crystal; system; functional; remark; free-surface segregation energy in iridium, solute on the Ir fracture surface, referenced to a bulk substitutional site (negative if bound) [eV]
Mn at the coincidence interface of Ir(111) with two sheets of graphene; one solute atom per 0.83 nm², matched at 13:16 surface cells, rotated by 13.9°, graphene strained by -0.5% and -0.5%; r²SCAN+rVV10; "not checked against measurements; an idealized interface, with no sites tried inside the graphene"; -0.36